crystal; space group; method; result
SrAu3Si2; #12; r²SCAN; ρλ along the worst axis 33.1 ×10⁻¹⁶ Ω m²
MnFeF5·2H2O; #74; r2SCAN+U; effective mass of electrons 5.80 m0
LaNi2B; #180; r²SCAN; "La 5d electron count per atom (filled states) 2.3; mean energy of the filled lanthanum 5d states measured from the Fermi level -3.16 eV; La 4f electron count per atom (filled states) 0.3; mean energy of the filled lanthanum 4f states measured from the Fermi level -2.08 eV; Ni 3d electron count per atom (filled states) 8.8; mean energy of the filled nickel 3d states measured from the Fermi level -2.26 eV"
Cu2AuGe4; #12; r²SCAN; "orbital-resolved DOS at EF for Cu 3d (eV⁻¹ per Cu atom) 0.14; orbital-resolved DOS at EF for Au 5d (eV⁻¹ per Au atom) 0.12; orbital-resolved DOS at EF for Ge 4s (eV⁻¹ per Ge atom) 0.094; orbital-resolved DOS at EF for Ge 4p (eV⁻¹ per Ge atom) 0.39"